Relaxed structures from a DFT study of an ordered monolayer of the phosphonic acid C6H6F9O3P (R-PO(OH)2 → RPO3H* + H*, R = 1H,1H,2H,2H-perfluorohexyl, H* on a surface anion) on bare AlN(10-10)

They can include metastable forms, forms that only their symmetry keeps from distorting, and reference structures, such as a clean host or a free molecule. Many lattices were held, and may come from another functional. Learned potentials proposed many of the starting structures, and made any amorphous part.

A slab (16 Al, 6 C, 9 F, 6 H, 16 N, 3 O and 1 P atoms), relaxed in rev-vdW-DF2 with the first 16 atoms held:
57
Lattice="5.4756 2.9243 0 -2.3426 4.3864 0 0 0 42" pbc="T T F"
N 0.482 2.393 1
N 3.22 3.856 1
Al 1.306 0.851 1.201
Al 4.044 2.313 1.201
Al -1.162 2.178 1.763
Al 1.576 3.64 1.763
N -2.057 3.853 1.84
N 0.681 5.315 1.84
N -0.898 1.683 3.64
N 1.839 3.146 3.64
Al -0.01 0.019 3.68
Al 2.728 1.481 3.68
Al 0.197 2.927 4.512
Al 2.935 4.389 4.512
N -0.699 4.605 4.535
N 2.039 6.067 4.535
Al 1.357 0.741 6.343
Al 4.106 2.209 6.343
N 0.46 2.414 6.332
N 3.215 3.886 6.334
Al 1.562 3.662 7.216
N 0.667 5.339 7.226
Al -1.174 2.203 7.262
N -2.073 3.885 7.271
Al 2.726 1.486 9.011
N 1.838 3.145 9
Al -0.015 0.032 9.078
N -0.902 1.696 9.094
Al 2.906 4.382 9.947
N -0.683 4.596 9.898
N 2.036 6.055 9.89
Al 0.223 2.942 9.961
H -0.704 4.911 10.891
H 1.78 6.229 10.888
O 0.657 2.635 11.64
O 2.895 3.889 11.63
P 2.048 2.784 12.382
O 0.449 5.862 12.384
H 0.736 4.02 13.915
H 2.879 5.259 13.861
C 1.676 3.456 14.012
C 2.787 4.383 14.523
H 3.762 3.872 14.56
H 1.521 2.604 14.693
F -2.047 4.099 15.719
C 2.459 4.868 15.921
F 1.226 5.501 15.932
F -0.72 2.425 16.318
C 3.504 5.882 16.488
F 2.374 3.802 16.786
F 1.224 1.154 17.834
C 3.343 6.277 17.992
F 4.439 2.413 18.175
F 0.148 3.885 18.532
C -1.102 4.394 18.546
F 3.476 5.159 18.763
F -1.437 4.679 19.827

A slab (16 Al, 6 C, 9 F, 6 H, 16 N, 3 O and 1 P atoms), relaxed in rev-vdW-DF2 with the first 16 atoms held:
57
Lattice="-5.0804 2.9243 0 -0.3952 -5.8486 0 0 0 42" pbc="T T F"
N -4.994 -0.531 1
N -2.256 0.931 1
Al -4.17 -2.074 1.201
Al -1.432 -0.612 1.201
Al -1.557 -3.671 1.763
N -2.452 -1.996 1.84
Al -3.9 0.716 1.763
N -4.794 2.39 1.84
N -1.293 -4.165 3.64
N -3.636 0.221 3.64
Al -0.405 -5.829 3.68
Al -2.747 -1.443 3.68
Al -2.936 -4.384 4.512
Al -0.198 -2.921 4.512
N -3.832 -2.706 4.535
N -1.094 -1.244 4.535
Al -4.113 -2.18 6.343
Al -1.375 -0.719 6.344
N -5.005 -0.504 6.333
N -2.272 0.955 6.332
Al -1.575 -3.64 7.225
N -4.803 2.408 7.239
N -2.472 -1.958 7.259
Al -3.907 0.731 7.254
Al -0.404 -5.821 9.021
N -1.296 -4.162 9.004
Al -2.753 -1.436 9.068
N -3.638 0.226 9.088
Al -0.221 -2.927 9.948
N -3.828 -2.725 9.9
N -1.081 -1.25 9.89
Al -2.913 -4.376 9.963
H -4.068 -2.532 10.897
H -1.121 -0.954 10.887
O -0.242 -3.439 11.623
O -2.074 1.156 11.635
P -1.082 -4.543 12.386
O -5.422 -2.923 12.429
H -2.359 -3.14 13.804
H -5.051 0.71 13.845
C -1.484 -3.791 13.976
C -0.314 -2.983 14.558
H -1.798 -4.596 14.66
H -4.542 -0.712 14.806
F -1.796 -1.4 15.543
F -4.388 2.513 15.665
C -0.758 -2.279 15.824
C -4.706 1.474 16.511
F -3.599 0.678 16.632
F -1.247 -3.19 16.736
F -3.883 -1.934 17.795
F -1.045 -0.042 17.803
C -5.037 2.067 17.918
C -4.287 -2.951 18.588
F -0.254 -1.874 18.782
F -3.227 -3.736 18.873
F -4.76 -2.43 19.745

A slab (16 Al, 6 C, 9 F, 6 H, 16 N, 3 O and 1 P atoms), relaxed in rev-vdW-DF2 with the first 16 atoms held:
57
Lattice="5.4756 2.9243 0 -2.3426 4.3864 0 0 0 42" pbc="T T F"
N 0.482 2.393 1
N 3.22 3.856 1
Al 1.306 0.851 1.201
Al 4.044 2.313 1.201
Al -1.162 2.178 1.763
Al 1.576 3.64 1.763
N -2.057 3.853 1.84
N 0.681 5.315 1.84
N -0.898 1.683 3.64
N 1.839 3.146 3.64
Al -0.01 0.019 3.68
Al 2.728 1.481 3.68
Al 0.197 2.927 4.512
Al 2.935 4.389 4.512
N -0.699 4.605 4.535
N 2.039 6.067 4.535
Al 1.36 0.741 6.343
Al 4.106 2.207 6.343
N 0.46 2.414 6.331
N 3.215 3.885 6.331
Al 1.563 3.663 7.216
N 0.668 5.339 7.231
Al -1.173 2.199 7.258
N -2.071 3.881 7.268
Al 2.727 1.488 9.021
N 1.838 3.145 8.995
Al -0.012 0.024 9.071
N -0.898 1.687 9.09
N -0.685 4.596 9.9
N 2.043 6.046 9.897
Al 0.222 2.932 9.956
Al 2.92 4.366 9.953
H -0.736 4.911 10.89
H 1.804 6.256 10.89
O 0.683 2.607 11.633
O 2.95 3.764 11.617
P 1.577 3.664 12.424
O 0.907 5.006 12.484
H 1.985 1.828 13.865
H 4.109 3.148 13.933
C 1.946 2.917 14.016
C 3.274 3.416 14.598
H 1.102 3.169 14.681
H 3.271 4.509 14.734
F -1.939 4.17 15.82
F 1.207 5.781 15.83
C 3.518 2.776 15.951
F -0.524 1.651 16.579
C 4.866 3.207 16.609
F 2.49 3.076 16.816
F -0.306 4.214 17.978
C 5.098 2.738 18.083
F 2.681 5.762 18.125
C -1.356 4.621 18.724
F 1.048 1.574 18.876
F 4.12 3.259 18.88
F -1.266 4.043 19.946

A slab (40 Al, 12 C, 18 F, 12 H, 40 N, 6 O and 2 P atoms), relaxed in rev-vdW-DF2 with the first 40 atoms held:
130
Lattice="-1.9475 10.235 0 -7.8182 1.4622 0 0 0 42" pbc="T T F"
N -2.256 0.931 1
N -7.336 3.856 1
N -4.598 5.318 1
N -1.861 6.78 1
N -6.941 9.704 1
Al -6.512 2.313 1.201
Al -3.774 3.775 1.201
Al -1.037 5.237 1.201
Al -6.117 8.161 1.201
Al -3.379 9.623 1.201
Al -1.162 2.178 1.763
N -4.794 2.39 1.84
N -2.057 3.852 1.84
Al -6.243 5.102 1.763
Al -3.505 6.564 1.763
N -7.137 6.777 1.84
N -4.399 8.239 1.84
Al -8.585 9.489 1.763
Al -5.847 10.951 1.763
N -9.48 11.163 1.84
N -0.898 1.683 3.64
N -5.979 4.608 3.64
N -3.241 6.07 3.64
N -8.321 8.994 3.64
N -5.583 10.456 3.64
Al -0.01 0.019 3.68
Al -5.09 2.944 3.68
Al -2.352 4.406 3.68
Al -7.433 7.33 3.68
Al -4.695 8.792 3.68
Al -2.541 1.465 4.512
N -6.175 1.681 4.535
N -3.437 3.143 4.535
Al -7.621 4.389 4.512
Al -4.884 5.851 4.512
N -8.517 6.067 4.535
Al -2.146 7.314 4.512
N -5.78 7.529 4.535
N -3.042 8.991 4.535
Al -7.226 10.238 4.512
N -2.275 0.951 6.327
Al -3.715 3.667 6.338
N -4.607 5.344 6.332
Al -8.788 6.593 6.343
N -1.862 6.806 6.336
Al -6.066 8.055 6.342
Al -3.324 9.513 6.34
N -6.967 9.726 6.333
Al -6.455 2.197 6.353
N -7.346 3.884 6.35
Al -3.931 0.751 7.224
Al -1.182 2.184 7.228
N -4.806 2.436 7.23
N -2.057 3.869 7.227
Al -6.239 5.131 7.243
Al -3.508 6.589 7.226
N -4.416 8.256 7.227
N -9.512 11.189 7.244
N -7.15 6.805 7.27
Al -8.601 9.521 7.266
Al -2.344 4.393 9.01
N -3.215 6.058 9.02
Al -4.709 8.81 9.004
N -5.606 10.456 9.003
Al -7.782 1.477 9.08
N -0.922 1.665 9.07
Al -5.118 2.897 9.066
N -5.945 4.62 9.088
Al -7.429 7.355 9.072
N -8.327 9.003 9.103
N -3.427 3.122 9.842
Al -7.611 4.363 9.812
Al -2.591 1.446 9.928
N -6.194 1.714 9.903
N -8.472 6.009 9.895
N -5.755 7.508 9.879
N -3.051 8.981 9.865
Al -4.836 5.876 9.963
Al -2.169 7.329 9.951
Al -7.263 10.348 9.973
H -3.446 3.416 10.84
H -0.977 4.731 10.871
H -5.798 7.834 10.863
H -3.276 9.156 10.868
O -2.616 0.984 11.638
O -6.724 9.852 11.6
O -4.458 5.669 11.695
O -2.176 6.842 11.659
F -7.649 4.035 12.14
O -2.337 4.349 12.071
P -3.005 5.678 12.312
O -4.532 8.76 12.315
P -5.336 10.025 12.324
H -5.367 1.484 12.978
C -7.891 4.53 13.446
F -7.735 5.86 13.392
F -7.623 1.815 13.621
F -1.302 2.724 13.818
C -4.765 1.539 13.902
H -4.182 2.467 13.857
F -5.62 4.185 13.921
C -5.779 10.565 13.979
C -3.059 5.953 14.095
H -5.047 6.817 14.25
C -6.859 3.931 14.441
H -2.02 6.204 14.373
H -3.747 8.005 14.354
H -6.282 9.701 14.438
H -3.271 4.959 14.521
C -4.037 6.986 14.648
H -4.869 10.771 14.562
C -7.052 2.402 14.73
C -5.741 1.631 15.06
F -8.117 10.614 15.459
F -6.99 4.629 15.6
F -7.937 2.28 15.759
F -6.298 7.793 16.069
F -5.177 2.235 16.169
C -4.09 6.906 16.159
F -4.428 5.629 16.58
F -4.64 9.163 16.63
F -2.854 7.191 16.705
C -5.126 7.888 16.784
F -7.294 9.233 18.232
C -5.48 7.661 18.287
F -6.292 6.568 18.383
F -4.338 7.429 18.998
C -6.222 8.858 18.967
F -5.401 9.919 19.117
F -6.647 8.47 20.191

A slab (40 Al, 12 C, 18 F, 12 H, 40 N, 6 O and 2 P atoms), relaxed in rev-vdW-DF2 with the first 40 atoms held:
130
Lattice="-1.9475 10.235 0 -7.8182 1.4622 0 0 0 42" pbc="T T F"
N -2.256 0.931 1
N -7.336 3.856 1
N -4.598 5.318 1
N -1.861 6.78 1
N -6.941 9.704 1
Al -6.512 2.313 1.201
Al -3.774 3.775 1.201
Al -1.037 5.237 1.201
Al -6.117 8.161 1.201
Al -3.379 9.623 1.201
Al -1.162 2.178 1.763
N -4.794 2.39 1.84
N -2.057 3.852 1.84
Al -6.243 5.102 1.763
Al -3.505 6.564 1.763
N -7.137 6.777 1.84
N -4.399 8.239 1.84
Al -8.585 9.489 1.763
Al -5.847 10.951 1.763
N -9.48 11.163 1.84
N -0.898 1.683 3.64
N -5.979 4.608 3.64
N -3.241 6.07 3.64
N -8.321 8.994 3.64
N -5.583 10.456 3.64
Al -0.01 0.019 3.68
Al -5.09 2.944 3.68
Al -2.352 4.406 3.68
Al -7.433 7.33 3.68
Al -4.695 8.792 3.68
Al -2.541 1.465 4.512
N -6.175 1.681 4.535
N -3.437 3.143 4.535
Al -7.621 4.389 4.512
Al -4.884 5.851 4.512
N -8.517 6.067 4.535
Al -2.146 7.314 4.512
N -5.78 7.529 4.535
N -3.042 8.991 4.535
Al -7.226 10.238 4.512
N -2.278 0.947 6.323
Al -3.713 3.668 6.338
N -7.347 3.882 6.348
N -4.604 5.347 6.327
Al -8.788 6.595 6.346
N -1.86 6.807 6.333
Al -6.069 8.056 6.348
Al -3.325 9.51 6.341
N -6.968 9.727 6.335
Al -6.453 2.194 6.355
Al -3.931 0.749 7.225
Al -1.188 2.181 7.215
N -4.801 2.437 7.232
N -2.056 3.869 7.236
Al -6.236 5.136 7.226
Al -3.506 6.594 7.221
N -4.419 8.259 7.237
N -9.514 11.185 7.247
N -7.154 6.807 7.287
Al -8.6 9.517 7.272
Al -2.343 4.397 9.021
N -3.207 6.064 9.002
Al -4.717 8.816 9.019
N -5.613 10.464 9.005
Al -7.789 1.471 9.082
N -0.932 1.658 9.053
Al -5.108 2.9 9.068
N -5.935 4.623 9.056
Al -7.43 7.355 9.103
N -8.329 9.004 9.113
Al -7.605 4.36 9.737
Al -2.59 1.446 9.939
N -6.201 1.727 9.898
N -3.42 3.132 9.87
Al -4.826 5.869 9.944
N -8.474 5.991 9.942
N -5.749 7.506 9.903
N -3.06 8.983 9.889
Al -2.175 7.325 9.961
Al -7.267 10.357 9.985
H -3.47 3.425 10.866
H -0.962 4.69 10.934
H -5.797 7.826 10.891
H -3.27 9.184 10.889
O -2.582 0.954 11.625
O -4.411 5.533 11.615
O -2.185 6.806 11.643
O -6.733 9.881 11.608
O -2.27 4.37 12.33
P -3.021 5.676 12.363
P -5.374 10.086 12.389
O -4.611 8.803 12.512
H -5.613 1.596 12.955
H -4.195 2.656 13.183
C -4.796 1.857 13.649
F -6.019 4.348 13.64
H -4.349 6.896 13.873
C -5.869 10.866 13.935
F -7.595 2.846 14.043
C -3.441 6.29 14.003
H -2.167 8.055 14.083
H -3.013 0.904 14.494
F -7.914 6.097 14.467
H -6.416 10.108 14.52
C -6.514 3.489 14.596
H -3.682 5.41 14.62
C -2.325 7.121 14.644
H -1.369 6.575 14.651
C -5.419 2.422 14.906
F -1.505 3.113 15.218
C -8.21 5.277 15.51
F -3.213 9.692 15.553
F -6.017 1.431 15.655
F -4.458 3.011 15.708
C -6.996 4.345 15.806
F -4.838 8.202 15.858
C -2.588 7.469 16.103
F -5.972 5.158 16.206
C -3.614 8.625 16.319
F -8.454 6.041 16.597
F -9.22 9.321 16.693
F -7.345 3.522 16.835
F -3.044 6.368 16.798
F -2.681 1.093 17.209
F -6.129 9.772 17.612
C -3.803 9.141 17.781
C -4.909 10.235 17.959
F -2.634 9.688 18.221
F -4.14 8.093 18.589
F -4.942 10.605 19.258

A slab (40 Al, 12 C, 18 F, 12 H, 40 N, 6 O and 2 P atoms), relaxed in rev-vdW-DF2 with the first 40 atoms held:
130
Lattice="-13.2937 -1.4621 0 -0.3952 -5.8486 0 0 0 42" pbc="T T F"
N -5.389 -6.379 1
N -13.207 -4.917 1
N -2.651 -4.917 1
N -10.469 -3.455 1
N -7.731 -1.993 1
Al -12.383 -6.46 1.201
Al -9.645 -4.998 1.201
Al -6.907 -3.536 1.201
Al -4.17 -2.074 1.201
Al -1.432 -0.612 1.201
N -10.665 -6.383 1.84
Al -4.295 -5.133 1.763
N -7.927 -4.92 1.84
Al -12.113 -3.671 1.763
Al -1.557 -3.671 1.763
N -5.19 -3.458 1.84
Al -9.376 -2.209 1.763
N -13.008 -1.996 1.84
N -2.452 -1.996 1.84
Al -6.638 -0.747 1.763
N -4.031 -5.627 3.64
N -11.849 -4.165 3.64
N -1.293 -4.165 3.64
N -9.112 -2.703 3.64
N -6.374 -1.241 3.64
Al -10.961 -5.829 3.68
Al -0.405 -5.829 3.68
Al -8.223 -4.367 3.68
Al -5.485 -2.905 3.68
Al -2.747 -1.443 3.68
N -12.045 -7.092 4.535
Al -5.674 -5.846 4.512
N -9.308 -5.63 4.535
Al -2.936 -4.384 4.512
N -6.57 -4.168 4.535
Al -10.754 -2.921 4.512
Al -0.198 -2.921 4.512
N -3.832 -2.706 4.535
Al -8.017 -1.459 4.512
N -1.094 -1.244 4.535
N -5.407 -6.361 6.332
Al -9.583 -5.093 6.339
N -2.671 -4.911 6.321
Al -6.852 -3.639 6.344
N -10.475 -3.413 6.327
Al -4.118 -2.185 6.343
N -7.738 -1.963 6.332
Al -1.374 -0.737 6.341
Al -12.318 -6.573 6.36
N -13.219 -4.893 6.352
N -10.671 -6.32 7.24
Al -4.314 -5.114 7.222
N -7.935 -4.892 7.242
Al -1.581 -3.681 7.219
Al -12.103 -3.632 7.234
Al -9.392 -2.154 7.234
N -13.042 -1.979 7.247
N -2.462 -1.997 7.245
Al -7.048 -6.571 7.253
N -5.204 -3.43 7.259
N -4.024 -5.652 9.002
Al -8.246 -4.339 9.025
N -9.116 -2.674 9.013
Al -2.749 -1.465 9.03
Al -10.968 -5.831 9.082
N -1.332 -4.223 9.058
N -11.804 -4.115 9.075
Al -5.495 -2.897 9.061
Al -13.251 -1.474 9.088
N -6.369 -1.238 9.082
Al -13.467 -4.442 9.74
N -12.07 -7.017 9.891
Al -5.661 -5.834 9.941
N -9.282 -5.634 9.891
N -6.57 -4.186 9.883
N -3.823 -2.738 9.903
N -1.063 -1.35 9.927
Al -2.977 -4.417 9.955
Al -10.765 -2.758 9.987
Al -8.033 -1.456 9.958
H -9.349 -5.33 10.883
H -6.788 -3.987 10.881
H -3.857 -2.435 10.9
H -1.302 -1.134 10.918
O -5.204 -6.091 11.616
O -2.904 -4.976 11.62
O -10.269 -3.195 11.631
O -7.994 -2.02 11.625
P -3.823 -6.025 12.379
P -8.879 -3.089 12.384
O -2.772 -1.525 12.435
O -8.192 -4.422 12.454
H -6.365 -5.648 13.835
H -4.278 -4.162 13.761
H -9.359 -1.234 13.773
H -11.365 -2.866 13.856
C -4.219 -5.246 13.958
C -9.262 -2.315 13.972
C -5.537 -5.76 14.555
H -3.37 -5.412 14.641
C -10.547 -2.871 14.595
H -8.395 -2.456 14.637
H -5.064 -0.974 14.837
H -10.413 -3.907 14.941
F -11.502 -6.549 15.403
F -0.05 -0.626 15.431
F -6.089 -3.628 15.458
F -8.242 -5.259 15.623
C -5.898 -4.963 15.792
C -10.996 -2.032 15.772
C -12.381 -2.468 16.339
F -12.408 -3.833 16.427
C -7.199 -5.462 16.495
F -4.874 -4.996 16.716
F -6.685 -0.962 16.706
F -10.074 -2.086 16.798
F -2.076 -5.458 17.357
F -9.952 -4.992 17.69
F -7.612 -3.438 17.684
C -12.748 -1.89 17.743
F -12.771 -6.426 17.819
C -7.552 -4.79 17.86
F -1.463 -1.741 17.867
C -0.976 -0.498 18.093
C -8.905 -5.234 18.509
F -12.071 -2.595 18.694
F -8.88 -6.549 18.818
F -6.572 -5.077 18.767
F -1.145 -0.197 19.399
F -9.081 -4.526 19.649

A slab (24 Al, 6 C, 9 F, 6 H, 24 N, 3 O and 1 P atoms), relaxed in rev-vdW-DF2 with the first 24 atoms held:
73
Lattice="8.2133 4.3864 0 -2.3426 4.3864 0 0 0 42" pbc="T T F"
N 0.482 2.393 1
N 3.22 3.856 1
N 5.958 5.318 1
Al 1.306 0.851 1.201
Al 4.044 2.313 1.201
Al 6.782 3.775 1.201
Al -1.162 2.178 1.763
Al 1.576 3.64 1.763
N -2.057 3.853 1.84
Al 4.313 5.102 1.763
N 0.681 5.315 1.84
N 3.419 6.777 1.84
N -0.898 1.683 3.64
N 1.839 3.146 3.64
N 4.577 4.608 3.64
Al -0.01 0.019 3.68
Al 2.728 1.481 3.68
Al 5.466 2.944 3.68
Al 0.197 2.927 4.512
Al 2.935 4.389 4.512
N -0.699 4.605 4.535
Al 5.672 5.851 4.512
N 2.039 6.067 4.535
N 4.776 7.529 4.535
Al 1.368 0.744 6.34
N 0.472 2.417 6.324
Al 6.833 3.662 6.342
N 3.211 3.884 6.35
N 5.938 5.336 6.323
Al 4.108 2.199 6.363
Al 1.554 3.663 7.229
N -2.069 3.873 7.218
Al 4.312 5.136 7.248
Al 7.033 6.585 7.205
N 0.657 5.338 7.254
N 3.414 6.813 7.267
Al 8.199 4.403 9.002
N 7.305 6.057 8.982
Al 2.771 1.482 9.096
Al 5.443 2.911 9.114
N 1.834 3.129 9.061
N 4.6 4.612 9.096
Al 2.878 4.487 9.757
Al 0.166 2.908 9.9
N -0.698 4.575 9.868
N 2.043 6.051 9.927
N 4.796 7.521 9.895
Al 5.707 5.876 9.968
H -0.905 4.774 10.867
H 4.773 7.819 10.893
O 0.219 2.332 11.548
O 6.13 5.626 11.67
P -0.665 1.317 12.361
O 5.844 8.734 12.431
F 2.224 3.22 13.117
F 0.47 4.554 13.41
H -1.465 3.017 13.811
F 3.979 5.06 13.815
C -0.841 2.122 13.965
C 1.287 3.643 14.045
F 2.302 6.506 13.956
C 0.499 2.472 14.645
C 3.024 5.578 14.644
H 6.828 5.81 14.622
H 1.182 1.609 14.666
C 2.067 4.443 15.138
F 4.428 7.4 15.241
H 0.282 2.733 15.693
C 3.796 6.331 15.783
F 2.812 3.561 15.879
F 1.132 5.013 15.972
F 4.729 5.523 16.342
F 2.971 6.773 16.755

A slab (24 Al, 6 C, 9 F, 6 H, 24 N, 3 O and 1 P atoms), relaxed in rev-vdW-DF2 with the first 24 atoms held:
73
Lattice="8.2133 4.3864 0 -2.3426 4.3864 0 0 0 42" pbc="T T F"
N 0.482 2.393 1
N 3.22 3.856 1
N 5.958 5.318 1
Al 1.306 0.851 1.201
Al 4.044 2.313 1.201
Al 6.782 3.775 1.201
Al -1.162 2.178 1.763
Al 1.576 3.64 1.763
N -2.057 3.853 1.84
Al 4.313 5.102 1.763
N 0.681 5.315 1.84
N 3.419 6.777 1.84
N -0.898 1.683 3.64
N 1.839 3.146 3.64
N 4.577 4.608 3.64
Al -0.01 0.019 3.68
Al 2.728 1.481 3.68
Al 5.466 2.944 3.68
Al 0.197 2.927 4.512
Al 2.935 4.389 4.512
N -0.699 4.605 4.535
Al 5.672 5.851 4.512
N 2.039 6.067 4.535
N 4.776 7.529 4.535
Al 4.097 2.201 6.34
Al 6.845 3.668 6.34
N 3.204 3.876 6.324
N 5.95 5.342 6.324
Al 1.366 0.735 6.362
N 0.466 2.418 6.351
Al 1.571 3.673 7.235
Al 4.302 5.126 7.209
Al 7.023 6.584 7.242
N 3.408 6.798 7.219
N 0.674 5.35 7.257
N 6.129 8.262 7.263
Al 5.468 2.944 9.001
N 4.584 4.603 8.989
Al 0.028 0.018 9.107
Al 2.703 1.45 9.101
N 1.858 3.147 9.074
N 7.299 6.05 9.086
Al 0.141 3.03 9.746
Al 2.964 4.413 9.928
N -0.692 4.592 9.924
N 2.056 6.058 9.874
N 4.775 7.501 9.89
Al 5.636 5.829 9.959
H 2.034 6.35 10.874
H 4.542 7.7 10.884
O 3.378 4.132 11.611
O 5.653 5.295 11.641
P 4.756 4.214 12.378
O 3.106 7.268 12.409
H 2.277 5.244 13.693
F 2.465 2.574 13.82
C 4.396 4.898 14.019
H 4.674 5.961 13.966
F 0.198 4.146 14.506
C 2.932 4.841 14.477
F 0.087 1.455 14.602
H 5.067 4.402 14.737
C 2.442 3.466 14.877
C 0.984 3.508 15.433
H 2.811 5.487 15.361
F 6.225 7.338 15.699
C 0.287 2.152 15.762
F 3.253 2.924 15.863
C -1.108 2.264 16.463
F 1.084 1.421 16.595
F 1.01 4.257 16.582
F 6.62 5.395 16.646
F -1.017 2.859 17.67

A slab (24 Al, 6 C, 9 F, 6 H, 24 N, 3 O and 1 P atoms), relaxed in rev-vdW-DF2 with the first 24 atoms held:
73
Lattice="8.2133 4.3864 0 -2.3426 4.3864 0 0 0 42" pbc="T T F"
N 0.482 2.393 1
N 3.22 3.856 1
N 5.958 5.318 1
Al 1.306 0.851 1.201
Al 4.044 2.313 1.201
Al 6.782 3.775 1.201
Al -1.162 2.178 1.763
Al 1.576 3.64 1.763
N -2.057 3.853 1.84
Al 4.313 5.102 1.763
N 0.681 5.315 1.84
N 3.419 6.777 1.84
N -0.898 1.683 3.64
N 1.839 3.146 3.64
N 4.577 4.608 3.64
Al -0.01 0.019 3.68
Al 2.728 1.481 3.68
Al 5.466 2.944 3.68
Al 0.197 2.927 4.512
Al 2.935 4.389 4.512
N -0.699 4.605 4.535
Al 5.672 5.851 4.512
N 2.039 6.067 4.535
N 4.776 7.529 4.535
Al 4.099 2.202 6.341
Al 6.843 3.667 6.341
N 3.204 3.876 6.324
N 5.948 5.341 6.324
Al 1.369 0.735 6.361
N 0.47 2.419 6.351
Al 1.575 3.674 7.237
Al 4.298 5.127 7.21
Al 7.026 6.584 7.233
N 3.406 6.8 7.225
N 0.677 5.35 7.26
N 6.131 8.261 7.257
Al 5.464 2.948 9.012
N 4.575 4.605 8.987
Al 0.031 0.018 9.099
Al 2.707 1.449 9.102
N 1.863 3.147 9.081
N 7.307 6.051 9.073
Al 0.142 3.03 9.739
N -0.692 4.591 9.921
Al 5.648 5.828 9.936
N 2.057 6.06 9.894
N 4.777 7.505 9.886
Al 2.967 4.403 9.952
H 1.998 6.368 10.884
H 4.551 7.715 10.879
O 3.423 4.077 11.636
O 5.691 5.235 11.605
P 4.325 5.129 12.423
O 3.661 6.47 12.512
H 6.888 4.587 13.812
H 4.773 3.301 13.884
C 4.738 4.391 14.014
C 6.094 4.912 14.503
H 6.108 6.011 14.551
H 3.93 4.664 14.711
F -1.773 4.168 15.592
C 6.437 4.389 15.882
F 4.077 7.392 15.903
F -0.221 1.795 16.068
C 7.856 4.848 16.349
F 5.515 4.815 16.814
F -0.04 4.026 17.7
C -0.025 0.255 17.859
F 1.839 1.775 17.899
F 5.555 7.741 18.21
C -0.881 4.916 18.265
F 7.418 5.491 18.599
F -0.779 4.81 19.61
